DFT results

* Ti2NAs (R3m, no. 160): SG4 electronic density of states near the Fermi level (within about 0.4 eV) 0.295 states/eV per atom
* Ni2ScSb (P6_3/mmc, no. 194), (11-20) surface plane, film 10.5 angstroms in thickness: hybrid DFT (HSE06) calculated band gap E_g 0.00 eV
* Zn2Ca2Sr (P4/mbm, no. 127), Ga replacing Zn (Ga_{Zn}), on 1 of 12 sublattice sites: AM05 (remark: doubtful: it includes the strain energy of another functional's geometry) ΔE_sub -0.85 eV
* Ni5Fe3 (Cmmm, no. 65), Ru replacing Fe (Ru_{Fe}) (next to 4 Fe and 8 Ni), on 1 of 12 sublattice sites: r²SCAN+rVV10 electronic density of states near the Fermi level (within about 0.4 eV) 0.639 states/eV per atom, spin polarisation near the Fermi level -49.61 %, net spin magnetic moment per cell 48.07 μ_B, largest on-site spin moment 3.135 μ_B
* CuSrAs (P6_3/mmc, no. 194), (11-20) surface plane, film 4.2 angstroms in thickness: DFT (r2SCAN) ionization energy 3.54 eV
* ZrHf3Se3Te5 (P3m1, no. 156), Bi replacing Te (Bi_{Te}) (site 1 of 5), on 1 of 20 sublattice sites: HSE06+D3(BJ) electronic density of states near the Fermi level (within about 0.4 eV) 0.156 states/eV per atom
* Al6Ni2Pt3Co (C2/m, no. 12), Ge replacing Al (Ge_{Al}) (next to 2 Co, 2 Ni and 4 Pt), on 1 of 12 sublattice sites: hybrid DFT (HSE06) (remark: not the ground state; doubtful: it includes the strain energy of another functional's geometry) ΔE_sub 1.75 eV
* BeGeN2 (I-42d, no. 122): DFT (PBEsol) bulk modulus K 202 GPa
* FeIr6Pt (P4/mmm): HISS electronic density of states near the Fermi level (within about 0.4 eV) 0.585 states/eV per atom, spin polarisation near the Fermi level 2.67 %, largest on-site spin moment 3.717 μ_B
* Ba3ScZr2O9 (P-3m1), K substituting for Ba (site 2 of 2), 1 in 6: DFT (PBEsol) electronic density of states near the Fermi level (within about 0.4 eV) 0.695 states/eV per atom
* GaIn6Te4Se3 (Cm, no. 8), P replacing Se (P_{Se}) (site 3 of 3), on 1 of 9 sublattice sites: hybrid DFT (HSE06) ΔE_sub 0.82 eV
* V2MoSi (P42/mmc): DFT (r2SCAN) average volume per atom 13.4 Å³/atom
* NbTi3Ge8 (C222, no. 21), neutral Ge on the Ti site (Ge_{Ti}) (site 1 of 2), 24 atoms/cell: DFT (r2SCAN) average nearest-neighbor outward relaxation at the defect site 0.079 Å, max. displacement of host atoms 0.105 Å
* perovskite manganese(II) titanate, (001) surface plane, film 10.2 angstroms in thickness: DFT (r2SCAN) (remark: not the ground state) net magnetic moment μ 1.00 μB/atom
* CsSnSb (P3m1), Se substituting for Sb, 1 in 9: PBE0 largest on-site spin moment 0.076 μ_B
* SmOF (Pnma), (001) surface, 6.8 Å film: MACE-MPA-0+D3(BJ) (machine-learned potential) E_surf 1.12 J/m^2
* Ba3V2O8 (barium orthovanadate) (R-3m, no. 166), P replacing O (P_{O}) (5-fold site), P doping level: 3.12%: DFT (r2SCAN) net spin magnetic moment per cell 1 μ_B, largest on-site spin moment 0.417 μ_B
* LaZn3Ge (Fmm2): DFT (r2SCAN) electronic density of states near the Fermi level (within about 0.4 eV) 0.258 states/eV per atom, Hill shear modulus 54.47 GPa, polycrystalline Young's modulus (Hill) 133.5 GPa, Poisson's ratio from the Hill-averaged bulk and shear moduli 0.226, polycrystalline longitudinal sound velocity 4.679 km s⁻¹, v_t (polycrystal) 2.784 km s⁻¹
* Cu2BeI4 (I-42m, no. 121), neutral Be self-interstitial (Be_{i}), vs. pure elements, 35 atoms/cell: DFT (r2SCAN) formation enthalpy 1.87 eV
* GaKH2 (Cmcm, no. 63), (001) surface plane, film 18.0 angstroms in thickness: DFT (PBEsol) ionization energy 2.76 eV
* Ti3TaC4 (Pm-3m, no. 221), neutral C-site vacancy (V_{C}) (next to 6 Ti), vs. pure elements, 32 atoms/cell: DFT (PBEsol) (remark: doubtful) formation enthalpy 0.63 eV
* InCdLiTeSe2 (P1, no. 1): DFT (PBEsol) electron effective mass m* 0.13 m_0
* RuO2 (C2/m), (100) surface, 6.9 Å film: r²SCAN+rVV10 electronic density of states near the Fermi level (within about 0.2 eV) 0.635 states/eV per atom
* Sn6InCu3Au2 (Cm, no. 8), neutral Cu-site vacancy (V_{Cu}) (next to 1 Au, 1 Cu and 6 Sn), vs. pure elements, 36 atoms/cell: hybrid DFT (HSE06) (remark: doubtful: it includes the strain energy of another functional's geometry) formation enthalpy 0.39 eV